[PBE+D3(BJ)] ordered InSe0.75S0.25 (#156), neutral sulfur-on-selenium antisite defect (site 3 of 3), relative to the pure elements, supercell of 32 atoms: formation energy = -0.3 eV
[r²SCAN] Zn3SSe2 (Cmc21), (100) surface, 17.6 Å film: ionization potential = 6.1 eV
[LDA] InGa5Se4S2 (#8), free-standing 2D crystal, 2 ML (remark: doubtful): ionization potential = 5.7 eV
[PET-MAD-S 1.6 (machine-learned potential)] YSc2AlN4 (#10), neutral aluminum vacancy, relative to the pure elements, supercell of 32 atoms: formation energy = 6.3 eV
[PBEsol] Ti4NiPt3Si4 (#215) (remark: doubtful: it includes the strain energy of another functional's geometry): enthalpy of mixing ΔH_mix from the F-43m end members TiNiSi and TiPtSi = 13.28 meV atom⁻¹
[MACE-MPA-0 (machine-learned potential)] TiMn2B6 (#166): formation energy = -0.5 eV per atom
[PBEsol] ordered Cd0.5Hg0.5Se(11-20) (#156), film thickness 8.7 Å: surface energy per unit area = 0.2 J m⁻²
[RPBE] Na2CuO2(010) (#71), film thickness 9.1 Å: magnetic moment = 0.0 μB per atom
[PBE] PbGe (#216), bismuth at the lead position, 12.5% Bi doping: density of states within about 0.4 eV of the Fermi energy = 0.239 states/eV per atom
[r2SCAN+D3(BJ)] Al3P2As(11-20) (#156), film thickness 9.8 Å: CBM depth below vacuum = 4.6 eV
[PBEsol] HfZrC2 (R-3m): density of states within about 0.4 eV of the Fermi energy = 0.154 states/eV per atom
[SCAN] B20 PtAl (#198) (remark: doubtful): density of states within about 0.4 eV of the Fermi energy = 0.154 states/eV per atom
[HSE06@PBE] Na2Te (Fm-3m), (111) surface, 8.4 Å film: ionization potential = 4.6 eV
[PBE] MgS (#156), neutral sulfur-on-magnesium antisite defect (site 7 of 8), Mg-rich limit, 64-atom supercell: formation energy = 7.9 eV
[PBE] Nb2O5 (#55), chlorine at the oxygen position (site 2 of 3), 1-in-20 replacement: lattice constant a = 5.762 Å, length of lattice vector b = 12.52 Å, unit-cell edge length c = 3.599 Å, average distance from the dopant atom to the nearest neighboring atom = 2.328 Å, change in average atomic volume = 3.668 %
[SevenNet-0 (machine-learned potential)] ordered In0.5Ga1.5O3 (#146), silicon at the gallium position (site 3 of 3), 1-in-12 replacement: substitutional energy = -1.2 eV
[MACE-MPA-0 (machine-learned potential)] GaInAsSb (P3m1), (11-20) surface, 4.4 Å film: surface energy per unit area = 0.4 J m⁻²
[PBE+D4] Al3N2As, film with its surfaces parallel to the (100) planes, ~10 Å thick, indexed on the ordered crystal's axes, outermost As replaced by P: CBM depth below vacuum = 4.0 eV
[PBEsol] AlB2-type NbB2 (P6/mmm), C substituting for B, under +1.2% of biaxial strain in the (0001) plane, 6.25% C: density of states within about 0.4 eV of the Fermi energy = 0.342 states/eV per atom
[PBE] GeSe2 (I-42d), (110) surface, 12.8 Å film: CBM depth below vacuum = 4.7 eV
[optB86b-vdW] Ru2PtNi (Pmmm), (110) surface, 8.7 Å film (remark: doubtful: it includes the strain energy of another functional's geometry): surface energy per unit area = 2.4 J m⁻²
[PBE] Ti3WCN (#44), neutral interstitial hydrogen, relative to the pure elements, supercell of 30 atoms: formation energy = -0.5 eV
[LDA] MoSi2-type Au2Al(110), film thickness 4.7 Å: theoretical energy band gap = 0.0 eV [lab value: bulk Au2Al (phase not stated): band gap = 0 eV (metallic, no gap)]
[optB88-vdW] ZrTa2C3 (P-3m1): density of states within about 0.2 eV of the Fermi energy = 0.292 states/eV per atom
[LDA] MnBiSbTe4 (#160), free-standing 2D crystal, 1-layer slab: formation energy = -0.1 eV per atom
[PBEsol] Zn3SnTe4 (Pm-3m) (remark: doubtful): density of states within about 0.4 eV of the Fermi energy = 0.256 states/eV per atom
[AM05] HfSnMoS6, free-standing 2D crystal (remark: doubtful: the cell and its end members may not have kept one structure): enthalpy of mixing from the two-dimensional end members HfSn2S6 and HfMo2S6 of the same structure type = 37.70 meV atom⁻¹
[PBEsol] Ag(001) (#225), film thickness 10.1 Å: work function = 4.4 eV [lab value: work function = 4.64 eV (fcc, single crystal, (001) face)]
[PBEsol] Ga3Al3P5As (#156), silicon at the phosphorus position (site 1 of 5), 20% Si doping: lattice constant a = 3.855 Å, unit-cell edge length c = 19.55 Å, average distance from the dopant site to its 4 nearest neighbors = 2.466 Å, change in average atomic volume = 1.387 %
[r2SCAN+D3(BJ)] Si2CGe (Pmn21), B substituting for C, 25% B: density of states within about 0.4 eV of the Fermi energy = 0.065 states/eV per atom
[vdW-DF-cx] Ni2B (#140) (remark: doubtful: it includes the strain energy of another functional's geometry): formation energy = -0.3 eV per atom [lab value: formation enthalpy = -63.8 kJ/mol (tetragonal, 298 K)]
[PBEsol] ordered PbSe0.2Te0.8(11-20) (#166), film thickness 4.5 Å: theoretical energy band gap = 1.1 eV